First-principles data

Compound & Space group & Method & Remark & Energy relative to the ordered R32 structure [meV per atom] \\
\hline
GaAlO3 & R3 & LDA & doubtful: it includes the strain energy of another functional's geometry & -2.457 \\